{"formula": "ZrPbTe4", "sg": "Cmc2_1", "case": "at 1.5 GPa", "xc": "HSE06", "calculated band gap [eV]": 0.4}
{"formula": "ZrSnPt3Se10", "sg": "P3m1", "case": "+1.6% biaxial strain in the (0001) plane, other dimensions held", "xc": "rVV10", "calculated band gap [eV]": 0.0}
{"formula": "CrPd3As2", "sg": "Ibam", "xc": "PBEsol", "calculated band gap [eV]": 0.0}
{"formula": "LaYTi2O6", "sg": "P4/mmm", "xc": "PBEsol", "calculated band gap [eV]": 0.0}
{"formula": "zirconium molybdate", "sg": "C2/m", "xc": "HSE06+D3(BJ)", "calculated band gap [eV]": 4.3}
{"formula": "BaSrCdLaTe4", "sg": "Imma", "case": "Imma order with 50% unlike pairs", "xc": "HSE06", "calculated band gap [eV]": 0.0}
{"formula": "HfCoGa5", "sg": "P4/mmm", "xc": "r2SCAN+rVV10", "calculated band gap [eV]": 0.0}
{"formula": "Ga5N2P2As", "sg": "Imm2", "case": "-1% uniaxial strain along [010]", "xc": "WC", "calculated band gap [eV]": 0.4}
{"formula": "C46H54Si2", "sg": "P-1", "case": "at 2 GPa", "xc": "non-SCC DFTB+LJ (tight binding)", "calculated band gap [eV]": 1.4}
{"formula": "CeCuHf2N4", "sg": "Cmcm", "case": "+2.4% biaxial strain in the (001) plane, other dimensions held", "xc": "HSE06", "calculated band gap [eV]": 0.0}
{"formula": "Ni3Cu4", "sg": "R3m", "xc": "r2SCAN", "calculated band gap [eV]": 0.0}
{"formula": "MoW2Se3Te3", "sg": "P3m1", "case": "at 2 GPa", "xc": "r2SCAN+rVV10", "calculated band gap [eV]": 0.0}